First-principles data

r²SCAN predicts that AuIrTa (space group Imm2) has a magnitude of the Ir quadrupole coupling constant of 232 MHz, a frequency of the uppermost Ir NQR line of 123 MHz, an EFG V$_{zz}$ (Au) of -10.1 ×10²¹ V/m², an EFG asymmetry parameter η at the Au site of 0.01, a magnitude of the Au quadrupole coupling constant of 134 MHz and a frequency of the uppermost Au NQR line of 67.1 MHz.

r²SCAN+U predicts that Sr3NiIr2O9 (space group P-3m1) has a magnitude of the Ir quadrupole coupling constant of 38.9 MHz and a frequency of the uppermost Ir NQR line of 19.4 MHz.

r²SCAN+rVV10 predicts that Br$_{6}$HgNa$_{2}$Sr (space group R3) has a magnitude of the Hg quadrupole coupling constant of 13.9 MHz and a frequency of the uppermost Hg NQR line of 6.94 MHz.

r²SCAN gives IrMo$_{3}$V$_{4}$ (space group P4/mmm) a magnitude of the Ir quadrupole coupling constant of 34.7 MHz and a frequency of the uppermost Ir NQR line of 17.4 MHz.

r²SCAN gives BIrRu$_{2}$Y (space group P4/mmm) a magnitude of the B quadrupole coupling constant of 0.129 MHz and a frequency of the uppermost B NQR line of 0.064 MHz.

r²SCAN gives Ga$_{6}$IrLa (space group P4/mmm) a magnitude of the Ir quadrupole coupling constant of 119 MHz and a frequency of the uppermost Ir NQR line of 59.5 MHz.

r²SCAN gives Au$_{2}$Ce$_{3}$Ru$_{2}$Si$_{4}$ (space group Immm) a magnitude of the Au quadrupole coupling constant of 510 MHz and a frequency of the uppermost Au NQR line of 256 MHz.

r²SCAN+rVV10 gives AuCa$_{2}$Sb (space group P4/mmm) a magnitude of the Au quadrupole coupling constant of 164 MHz and a frequency of the uppermost Au NQR line of 82.1 MHz.